First-principles data

[WC] VPd₃Se₄ [P-43m]: density of states within about 0.2 eV of the Fermi level = 1.081 states/eV per atom
[LDA] Ti₃SnH [Pm-3m]: density of states within about 0.2 eV of the Fermi level = 1.223 states/eV per atom
[MS1] Mo₂GeSi₃ [Amm2]: density of states within about 0.2 eV of the Fermi level = 0.078 states/eV per atom
[HSE06] SnPb₃Ge₄ [P3m1]: density of states within about 0.2 eV of the Fermi level = 0.176 states/eV per atom